Relaxed structures from a DFT study of the gas-phase ligand exchange Sn(N(CH3)2)4 + AlCl3 → Sn(N(CH3)2)3Cl + Al(N(CH3)2)Cl2

They can include metastable forms and fragments. Learned potentials proposed many of the starting structures.

A free molecule (6 C, 1 Cl, 18 H, 3 N and 1 Sn atoms, singlet), relaxed in ωB97X-D3(BJ):
29
pbc="F F F"
Sn 0.013 0.184 0.306
C 2.915 -0.256 0.605
H 3.057 -0.319 1.703
H 2.927 0.811 0.33
H 3.788 -0.733 0.122
N 1.687 -0.888 0.152
C 1.623 -2.306 0.462
H 1.731 -2.519 1.545
H 0.666 -2.728 0.12
H 2.434 -2.845 -0.063
C -0.978 2.649 -0.973
H -0.472 3.454 -0.404
H -1.884 2.367 -0.413
H -1.304 3.071 -1.941
N -0.131 1.489 -1.194
C 1.07 1.793 -1.954
H 1.685 0.887 -2.072
H 1.695 2.579 -1.482
H 0.798 2.149 -2.964
C -2.768 -0.6 -0.377
H -3.417 0.094 0.196
H -2.48 -0.107 -1.318
H -3.378 -1.486 -0.634
N -1.583 -1.009 0.359
C -1.888 -1.642 1.632
H -2.497 -2.549 1.467
H -0.962 -1.953 2.142
H -2.444 -0.979 2.324
Cl 0.095 1.392 2.324

The products' complex (1 Al, 8 C, 3 Cl, 24 H, 4 N and 1 Sn atoms, singlet), relaxed in ωB97X-D3(BJ):
41
pbc="F F F"
Sn -0.165 0.076 0.567
C -0.192 -2.236 2.329
H -0.095 -1.701 3.293
H 0.12 -3.284 2.483
H -1.257 -2.243 2.053
N 0.612 -1.647 1.263
C 2.022 -1.605 1.63
H 2.628 -1.176 0.818
H 2.39 -2.632 1.806
H 2.212 -1.021 2.553
C 0.161 2.885 -0.311
H 0.721 3.723 -0.75
H -0.629 2.595 -1.019
H -0.305 3.209 0.633
N 1.071 1.742 -0.056
C 2.122 2.153 0.9
H 2.76 2.922 0.435
H 2.754 1.295 1.162
H 1.669 2.555 1.816
C -0.645 -0.185 -2.603
H -1.081 0.809 -2.451
H -1.453 -0.922 -2.501
H -0.249 -0.238 -3.631
N 0.432 -0.446 -1.623
C 0.935 -1.818 -1.814
H 0.142 -2.554 -1.608
H 1.286 -1.959 -2.851
H 1.769 -2.026 -1.136
C -2.703 -1.191 -0.193
H -3.488 -1.122 -0.971
H -1.954 -1.92 -0.541
H -3.177 -1.613 0.716
N -2.099 0.109 0.045
C -3.022 1.041 0.669
H -2.552 2.022 0.815
H -3.901 1.181 0.013
H -3.382 0.698 1.658
Al 1.727 0.923 -1.663
Cl 3.682 0.174 -1.349
Cl 1.572 2.251 -3.301
Cl -0.436 1.175 2.716

The reactants' complex (1 Al, 8 C, 3 Cl, 24 H, 4 N and 1 Sn atoms, singlet), relaxed in ωB97X-D3(BJ):
41
pbc="F F F"
Sn -0.144 -0.027 0.113
C -2.84 -0.604 -0.754
H -3.432 -0.814 -1.664
H -3.37 -1.067 0.102
H -2.839 0.486 -0.604
N -1.481 -1.106 -0.916
C -1.456 -2.543 -1.12
H -2.053 -2.797 -2.015
H -1.88 -3.108 -0.266
H -0.436 -2.91 -1.279
C -0.674 -1.406 2.714
H -1.38 -1.149 3.526
H 0.14 -2.017 3.144
H -1.212 -2.034 1.988
N -0.178 -0.201 2.08
C 0.521 0.7 2.976
H -0.173 1.11 3.735
H 0.955 1.547 2.423
H 1.349 0.196 3.503
C -1.318 2.683 0.695
H -2.402 2.704 0.461
H -1.206 2.279 1.71
H -0.965 3.732 0.706
N -0.563 1.897 -0.263
C -0.786 2.328 -1.628
H -0.264 1.678 -2.345
H -1.86 2.319 -1.907
H -0.416 3.36 -1.784
C 1.536 -0.777 -2.23
H 0.8 -0.185 -2.793
H 2.489 -0.789 -2.776
H 1.169 -1.808 -2.155
N 1.751 -0.216 -0.869
C 2.434 1.1 -0.974
H 2.503 1.567 0.015
H 1.888 1.774 -1.647
H 3.453 0.948 -1.365
Al 2.867 -1.437 0.147
Cl 3.568 -0.387 1.843
Cl 4.428 -2.046 -1.146
Cl 1.475 -2.981 0.619
